Computed values

compound & space group & functional & remark & electron effective mass [electron masses] \\
\hline
ordered Mg$_{0.2}$Hg$_{0.4}$Zn$_{0.4}$Se & Imm2, orthorhombic & r2SCAN & - & 0.08 \\
sodium gold copper selenide Na$_{2}$AuCuSe$_{2}$ & C2/m, monoclinic & LDA & doubtful: the gap is so narrow that the bands may be inverted & 0.26 \\